Simulation summary

r²SCAN run on MAX-phase Ti2GaN(10-12) slab finished: work function = 3.56 eV
vdW-DF3-opt2 run on Cs3Br2 [R-3m, No. 166] finished: net moment = 0.00 μB per atom
r²SCAN run on NdMgSn [Pnma, No. 62] finished: density = 5.88 g/cm³, energy above competing phases = 26 meV/atom, states at Fermi level = 0.45 per eV per atom
r²SCAN run on AuCu3-type MgPd3 finished: density = 9.39 g/cm³, energy above competing phases = 8 meV/atom, cohesive energy = 3.96 eV/atom, states at Fermi level = 0.90 per eV per atom
r²SCAN run on LiZnGa9TeO18 [P3, No. 143] finished: density = 6.31 g/cm³, energy above competing phases = 58 meV/atom, cohesive energy = 4.65 eV/atom
r²SCAN run on Rh2InSn3 [Cmmm] finished: density = 9.50 g/cm³, energy above competing phases = 37 meV/atom, cohesive energy = 4.22 eV/atom, states at Fermi level = 0.35 per eV per atom
r2SCAN+rVV10 run on tetragonal germanium monoarsenide finished: net moment = 0.00 μB per atom
HSE06+D3 run on thallium gallium selenide [I-4m2, No. 119] finished: computed least direct gap = 1.82 eV, density = 7.17 g/cm³, energy above competing phases = 50 meV/atom [expt.: TlGaSe2 (C2/c): density = 6.34 g/cm³ (single crystal, 293 K)]
PBEsol interface lineup with HSE06 bulk band edges including spin-orbit coupling run on NiSi2–silicon junction (A orientation, doping density 3 × 10²⁰ per cm³) finished: electron barrier = 0.605 eV
r²SCAN run on MgPd2Tl2Pb [R3m] finished: energy of formation = -0.25 eV per atom
band alignment in G0W0 (on r2SCAN's bands) run on NbOCl2F(100) slab [Cmcm, No. 63] finished: ionisation energy by G0W0 at the most stable face = 9.66 eV, electron affinity by G0W0 = 6.03 eV
r2SCAN+rVV10 run on LaGeSbO6 [P312, No. 149] finished: density = 6.02 g/cm³, energy above competing phases = -31 meV/atom, cohesive energy = 5.55 eV/atom
PBE run on TiN on nitride planes Al·Al·Al·Al·Al·Al·Al·Al·Ga on GaN at −2.4% strain, In in channel plane 3 (remark: planes in order from the GaN) finished: sheet density = 21.6 10¹²/cm², mean barrier height = 1.93 eV, least buckling of a nitride plane = 0.61 Å, depth of the electron gas = 5.97 Å, subband splitting = 1.17 eV
r2SCAN+rVV10 run on Ba3MgS3Cl2(10-12) slab [P6_3/mcm, No. 193] (remark: perhaps lowered by a distortion) finished: surface energy = 0.44 J/m²
r²SCAN run on Ni6SnGe3Si2 [Pmn2_1, No. 31] finished: energy of formation = -0.29 eV per atom
r²SCAN run on Zr3Nb2Si3B [P63/mcm] finished: net moment = 0.00 μB per atom
rev-vdW-DF2 run on LiLuO2 [I4_1/amd, No. 141] finished: volume = 11.9 Å³ per atom
PBEsol run on K2VO2(PO4) [Cc, No. 9], O_i finished: binding energy of one added O atom = -0.41 eV, volume that one added O atom takes up = 14.7 Å³, change of the cell's net moment with one O atom added = 0.00 μB
RPBE run on ThRhP(10-11) slab [P-6m2, No. 187] finished: adsorption energy of C by RPBE = 2.46 eV
r²SCAN run on Rh6AgGe4 [P-6m2, No. 187] finished: net moment = 0.00 μB per atom
r²SCAN run on ThSnF6 [P2_1, No. 4] finished: volume = 14.4 Å³ per atom
r²SCAN run on RbNaAl2SnSi [P4/nmm, No. 129] finished: energy of formation = -0.14 eV per atom
HSE06, with the vacuum from r2SCAN+rVV10 run on Zr2N2ClF(0001) slab [P-3m1, No. 164] finished: ionisation energy by HSE06 at the most stable face = 7.33 eV, electron affinity by HSE06 = 4.34 eV
r²SCAN run on K2SrBr3Cl [C2] finished: density = 3.34 g/cm³, energy above competing phases = 36 meV/atom, cohesive energy = 3.49 eV/atom